We ran DFT-r2SCAN on CaRu2As2 [I4/mmm] and found that its per cent change in a-axis length for a unit-cell volume change of 1 per cent is 0.18 and its % change in c per 1% change in cell volume is 0.63.
When DyCoSn2 [P-1] is calculated with DFT-r2SCAN, the per cent change in a-axis length for a unit-cell volume change of 1 per cent is 0.40, the percent change in lattice parameter b per 1% change in volume is 0.50 and the % change in c per 1% change in cell volume is 0.13.
We ran r²SCAN+rVV10 on TaOI2 [C2/m] and found that its per cent change in a-axis length for a unit-cell volume change of 1 per cent is 0.81, its percent change in lattice parameter b per 1% change in volume is 0.06 and its % change in c per 1% change in cell volume is 0.12.
We ran r²SCAN+U on 2H-barium cobaltite [P6_3/mmc] (remark: In frozen waves, with the same functional and other k-points, the mode nearest to the one at 206 cm⁻¹ lies at 169, so that frequency is doubtful; In frozen waves, with the same functional and other k-points, the mode nearest to the one at 292 cm⁻¹ lies at 310, so that frequency is doubtful) and found that its per cent change in a-axis length for a unit-cell volume change of 1 per cent is 0.37 and its % change in c per 1% change in cell volume is 0.27.
We ran DFT-r2SCAN on Sc3Ni4Si4 [Immm] and found that its per cent change in a-axis length for a unit-cell volume change of 1 per cent is 0.34, its percent change in lattice parameter b per 1% change in volume is 0.32 and its % change in c per 1% change in cell volume is 0.34.
We ran r²SCAN+U on wolframite-type nickel molybdate and found that its per cent change in a-axis length for a unit-cell volume change of 1 per cent is 0.38, its percent change in lattice parameter b per 1% change in volume is 0.36 and its % change in c per 1% change in cell volume is 0.26.
When ordered MgSnAs0.5P1.5 [C2] is calculated with r²SCAN+rVV10, the per cent change in a-axis length for a unit-cell volume change of 1 per cent is 0.34, the percent change in lattice parameter b per 1% change in volume is 0.34 and the % change in c per 1% change in cell volume is 0.32.
We ran DFT-r2SCAN on ErCu2Ge2 [I4/mmm] and found that its per cent change in a-axis length for a unit-cell volume change of 1 per cent is 0.35 and its % change in c per 1% change in cell volume is 0.30.
We ran r²SCAN+rVV10 on C3H5LiO2 (lithium propionate) [P2_1/c] and found that its per cent change in a-axis length for a unit-cell volume change of 1 per cent is 0.33, its percent change in lattice parameter b per 1% change in volume is 0.15 and its % change in c per 1% change in cell volume is 0.52.
When Fe2VSe4 [C2/m] is calculated with r²SCAN+rVV10, the per cent change in a-axis length for a unit-cell volume change of 1 per cent is 0.53, the percent change in lattice parameter b per 1% change in volume is 0.20 and the % change in c per 1% change in cell volume is 0.43.
We ran DFT-r2SCAN on Mg2Au [Pnma] and found that its per cent change in a-axis length for a unit-cell volume change of 1 per cent is 0.74, its percent change in lattice parameter b per 1% change in volume is 0.04 and its % change in c per 1% change in cell volume is 0.22.
When CuSeO4·H2O [P-1] is calculated with DFT-r2SCAN, the per cent change in a-axis length for a unit-cell volume change of 1 per cent is 0.23, the percent change in lattice parameter b per 1% change in volume is 0.27 and the % change in c per 1% change in cell volume is 0.36.